Calculated properties

RbK₂ScCl₆ in R-3, +1.5% uniaxial strain along [11-20] / DFT-LDA / volume 29.2 Å3/atom